We ran HSE06 hybrid DFT on trigonal Cu1 Li1 Mg1 Se2 (No. 156) and found that its calculated minimum direct energy gap is 2.12 eV.
When triclinic Al3 Ge2 K3 Li1 Na3 O12 (No. 1) is calculated with HSE06 hybrid DFT, the calculated minimum direct energy gap is 4.72 eV and the calculated electronic band gap Eg with SOC included is 4.70 eV.